First-principles data

According to r2SCAN on HSE06 geometries, the Sc-vacancy pair (Sc_Zr–V_O) in m-ZrO2 (charge 0, spin 1/2, on the O site with 3 Zr at a mean 2.09 Å, about C1 symmetry, nucleus: O with 4 Zr at 2.16 to 2.28 Å, 2.21 Å from the atom with the most spin) has a ¹⁷O quadrupolar coupling constant C_Q of -0.55 MHz and a spin-up minus spin-down electron count in the atom's Voronoi cell of 0.009 electrons.